Calculated properties

- Mn diffusion along the Σ9 (221)[1-10] STGB in fcc Cu: RPBE (remark: the same calculation in r2SCAN missed its lab check) substitutional Mn energy relative to the most stable Mn site there 0.00 eV, energy of the Mn–vacancy complex on Cu sites above the most stable Mn configuration there 0.26 eV, ΔE_int for Mn (interstitial or interstitialcy, relative to the most stable Mn state there) 0.80 eV